Simulation summary

HSE06 hybrid DFT run on hexagonal YGaO3 [P63cm, no. 185] finished: complexity factor of the electrons in HSE06 = 1, electron mass in HSE06, in the lightest direction = 0.39 mₑ, electron mass in HSE06, in the heaviest direction = 0.45 mₑ, least vertical distance from the electrons' band to the next, near its edge, in HSE06 = 1 eV, assured complexity factor of the electrons in HSE06 = 1, assured density-of-states mass of the electrons in HSE06 = 0.40 mₑ
HSE06 hybrid DFT run on orthorhombic PbZrO3 finished: complexity factor of the electrons in HSE06 = 1.1, electron mass in HSE06, in the lightest direction = 0.29 mₑ, electron mass in HSE06, in the heaviest direction = 0.66 mₑ, least vertical distance from the electrons' band to the next, near its edge, in HSE06 = 0.00 eV, assured complexity factor of the electrons in HSE06 = 1, assured density-of-states mass of the electrons in HSE06 = 0.44 mₑ
HSE06 hybrid DFT run on strontium lanthanum scandium oxide SrLa2Sc2O7 [I4/mmm, no. 139] finished: complexity factor of the electrons in HSE06 = 0.9, electron mass in HSE06, in the lightest direction = 0.70 mₑ, electron mass in HSE06, in the heaviest direction = 1.24 mₑ, least vertical distance from the electrons' band to the next, near its edge, in HSE06 = 0.63 eV, assured complexity factor of the electrons in HSE06 = 0.9, assured density-of-states mass of the electrons in HSE06 = 0.78 mₑ
HSE06 hybrid DFT run on PrInO3 [Pnma] (remark: without spin-orbit coupling) finished: complexity factor of the electrons in HSE06 = 1, electron mass in HSE06, in the lightest direction = 0.37 mₑ, electron mass in HSE06, in the heaviest direction = 0.43 mₑ, least vertical distance from the electrons' band to the next, near its edge, in HSE06 = 2.22 eV, assured complexity factor of the electrons in HSE06 = 1, assured density-of-states mass of the electrons in HSE06 = 0.39 mₑ
HSE06 hybrid DFT run on La3NdGa4O12 [Pm] (remark: without spin-orbit coupling) finished: complexity factor of the electrons in HSE06 = 1, electron mass in HSE06, in the lightest direction = 0.39 mₑ, electron mass in HSE06, in the heaviest direction = 0.56 mₑ, least vertical distance from the electrons' band to the next, near its edge, in HSE06 = 0.78 eV, assured complexity factor of the electrons in HSE06 = 1, assured density-of-states mass of the electrons in HSE06 = 0.47 mₑ
HSE06 hybrid DFT run on monticellite (CaMgSiO4) finished: complexity factor of the electrons in HSE06 = 1, electron mass in HSE06, in the lightest direction = 0.47 mₑ, electron mass in HSE06, in the heaviest direction = 0.47 mₑ, least vertical distance from the electrons' band to the next, near its edge, in HSE06 = 1.28 eV, assured complexity factor of the electrons in HSE06 = 1, assured density-of-states mass of the electrons in HSE06 = 0.46 mₑ
HSE06 hybrid DFT run on hafnium tin oxide HfSnO4 [Cmmm, no. 65] finished: complexity factor of the electrons in HSE06 = 1, electron mass in HSE06, in the lightest direction = 0.33 mₑ, electron mass in HSE06, in the heaviest direction = 0.44 mₑ, least vertical distance from the electrons' band to the next, near its edge, in HSE06 = 2.06 eV, assured complexity factor of the electrons in HSE06 = 1, assured density-of-states mass of the electrons in HSE06 = 0.36 mₑ
HSE06 hybrid DFT run on lanthanum gallium nitride La2GaN3 [C2/c, no. 15] finished: complexity factor of the electrons in HSE06 = 1.4, electron mass in HSE06, in the lightest direction = 0.71 mₑ, electron mass in HSE06, in the heaviest direction = 1.32 mₑ, least vertical distance from the electrons' band to the next, near its edge, in HSE06 = 0.01 eV, assured complexity factor of the electrons in HSE06 = 1.4, assured density-of-states mass of the electrons in HSE06 = 1.10 mₑ
HSE06 hybrid DFT run on Pb2MgTeO6 [Fm-3m] finished: complexity factor of the electrons in HSE06 = 3.1, electron mass in HSE06, in the lightest direction = 0.36 mₑ, electron mass in HSE06, in the heaviest direction = 0.36 mₑ, least vertical distance from the electrons' band to the next, near its edge, in HSE06 = 1.11 eV, assured complexity factor of the electrons in HSE06 = 3.1, assured density-of-states mass of the electrons in HSE06 = 0.78 mₑ
HSE06 hybrid DFT run on Sr2InTaO6 [P21/c] finished: complexity factor of the electrons in HSE06 = 1.3, electron mass in HSE06, in the lightest direction = 0.72 mₑ, electron mass in HSE06, in the heaviest direction = 0.91 mₑ, least vertical distance from the electrons' band to the next, near its edge, in HSE06 = 0.04 eV, assured complexity factor of the electrons in HSE06 = 0.9, assured density-of-states mass of the electrons in HSE06 = 0.75 mₑ
HSE06 hybrid DFT run on strontium niobium oxide SrNb2O6 [P21/c, no. 14] finished: complexity factor of the electrons in HSE06 = 1.6, electron mass in HSE06, in the lightest direction = 1.12 mₑ, electron mass in HSE06, in the heaviest direction = 6.07 mₑ, least vertical distance from the electrons' band to the next, near its edge, in HSE06 = 0.09 eV, assured complexity factor of the electrons in HSE06 = 1.6, assured density-of-states mass of the electrons in HSE06 = 2.62 mₑ
HSE06 hybrid DFT run on AuPO4 [C2/c, no. 15] finished: complexity factor of the electrons in HSE06 = 1, electron mass in HSE06, in the lightest direction = 3.86 mₑ, electron mass in HSE06, in the heaviest direction = 6.42 mₑ, least vertical distance from the electrons' band to the next, near its edge, in HSE06 = 0.31 eV, assured complexity factor of the electrons in HSE06 = 1, assured density-of-states mass of the electrons in HSE06 = 4.15 mₑ
HSE06 hybrid DFT run on indium gallium oxide InGa3O6 [Cm, no. 8] finished: complexity factor of the electrons in HSE06 = 1, electron mass in HSE06, in the lightest direction = 0.26 mₑ, electron mass in HSE06, in the heaviest direction = 0.28 mₑ, assured complexity factor of the electrons in HSE06 = 1, assured density-of-states mass of the electrons in HSE06 = 0.27 mₑ, least vertical distance from the electrons' band to the next, near its edge, in HSE06, up to 5 eV = 3.91 eV
HSE06 hybrid DFT run on lanthanum gallium zirconium oxide La3Ga5ZrO14 [P321, no. 150] finished: complexity factor of the electrons in HSE06 = 1, electron mass in HSE06, in the lightest direction = 0.37 mₑ, electron mass in HSE06, in the heaviest direction = 0.50 mₑ, least vertical distance from the electrons' band to the next, near its edge, in HSE06 = 1.05 eV, assured complexity factor of the electrons in HSE06 = 1, assured density-of-states mass of the electrons in HSE06 = 0.44 mₑ
HSE06 hybrid DFT run on BaMg2O3 [Immm] finished: complexity factor of the electrons in HSE06 = 1.1, electron mass in HSE06, in the lightest direction = 0.36 mₑ, electron mass in HSE06, in the heaviest direction = 0.92 mₑ, least vertical distance from the electrons' band to the next, near its edge, in HSE06 = 2.16 eV, assured complexity factor of the electrons in HSE06 = 1.1, assured density-of-states mass of the electrons in HSE06 = 0.58 mₑ
HSE06 hybrid DFT run on TaAsO4 [Pnna, no. 52] finished: complexity factor of the electrons in HSE06 = 2.4, electron mass in HSE06, in the lightest direction = 0.89 mₑ, electron mass in HSE06, in the heaviest direction = 1.70 mₑ, least vertical distance from the electrons' band to the next, near its edge, in HSE06 = 0.00 eV, assured complexity factor of the electrons in HSE06 = 1.1, assured density-of-states mass of the electrons in HSE06 = 0.94 mₑ
HSE06 hybrid DFT run on Zr4Sb2O11 [C2/c] finished: complexity factor of the electrons in HSE06 = 1, electron mass in HSE06, in the lightest direction = 0.69 mₑ, electron mass in HSE06, in the heaviest direction = 1.85 mₑ, least vertical distance from the electrons' band to the next, near its edge, in HSE06 = 0.00 eV, assured complexity factor of the electrons in HSE06 = 1, assured density-of-states mass of the electrons in HSE06 = 1.02 mₑ
HSE06 hybrid DFT run on indium tungsten oxide In6WO12 [R-3, no. 148] finished: complexity factor of the electrons in HSE06 = 1, electron mass in HSE06, in the lightest direction = 0.28 mₑ, electron mass in HSE06, in the heaviest direction = 0.30 mₑ, least vertical distance from the electrons' band to the next, near its edge, in HSE06 = 0.85 eV, assured complexity factor of the electrons in HSE06 = 1, assured density-of-states mass of the electrons in HSE06 = 0.28 mₑ
HSE06 hybrid DFT run on pyroxene-type BiGaO3 finished: complexity factor of the electrons in HSE06 = 1, electron mass in HSE06, in the lightest direction = 0.36 mₑ, electron mass in HSE06, in the heaviest direction = 0.43 mₑ, least vertical distance from the electrons' band to the next, near its edge, in HSE06 = 1.46 eV, assured complexity factor of the electrons in HSE06 = 1, assured density-of-states mass of the electrons in HSE06 = 0.38 mₑ
HSE06 hybrid DFT run on NdP3O9 [C2221, no. 20] (remark: without spin-orbit coupling) finished: complexity factor of the electrons in HSE06 = 0.9, electron mass in HSE06, in the lightest direction = 0.56 mₑ, electron mass in HSE06, in the heaviest direction = 0.71 mₑ, least vertical distance from the electrons' band to the next, near its edge, in HSE06 = 0.02 eV, assured complexity factor of the electrons in HSE06 = 0.9, assured density-of-states mass of the electrons in HSE06 = 0.56 mₑ
HSE06 hybrid DFT run on scandium indium oxide ScInO3 [R-3, no. 148] finished: complexity factor of the electrons in HSE06 = 1, electron mass in HSE06, in the lightest direction = 0.40 mₑ, electron mass in HSE06, in the heaviest direction = 0.49 mₑ, least vertical distance from the electrons' band to the next, near its edge, in HSE06 = 2.05 eV, assured complexity factor of the electrons in HSE06 = 1, assured density-of-states mass of the electrons in HSE06 = 0.45 mₑ
HSE06 hybrid DFT run on aluminum tantalum oxide AlTaO4 [Pbcn, no. 60] finished: complexity factor of the electrons in HSE06 = 2.7, electron mass in HSE06, in the lightest direction = 0.78 mₑ, electron mass in HSE06, in the heaviest direction = 1.93 mₑ, least vertical distance from the electrons' band to the next, near its edge, in HSE06 = 0.00 eV, assured complexity factor of the electrons in HSE06 = 1.1, assured density-of-states mass of the electrons in HSE06 = 1.03 mₑ
HSE06 hybrid DFT run on Sr2GaSbO6 [I4/m] finished: complexity factor of the electrons in HSE06 = 1, electron mass in HSE06, in the lightest direction = 0.27 mₑ, electron mass in HSE06, in the heaviest direction = 0.30 mₑ, assured complexity factor of the electrons in HSE06 = 1, assured density-of-states mass of the electrons in HSE06 = 0.29 mₑ, least vertical distance from the electrons' band to the next, near its edge, in HSE06, up to 5 eV = 4.01 eV
HSE06 hybrid DFT run on PrTi6Sb7O24 [P1, no. 1] (remark: without spin-orbit coupling) finished: complexity factor of the electrons in HSE06 = 1, electron mass in HSE06, in the lightest direction = 1.56 mₑ, least vertical distance from the electrons' band to the next, near its edge, in HSE06 = 0.05 eV, assured complexity factor of the electrons in HSE06 = 1, assured density-of-states mass of the electrons in HSE06 = 2.47 mₑ, least vertical distance from the electrons' band to the next, near its edge, in HSE06, up to 5 eV = 0.05 eV